First-principles data

* YZnGa3, film with its surfaces parallel to the (100) planes, roughly 8 Å in thickness, outermost Ga sites occupied by In: HSEsol calculated band gap 0.00 eV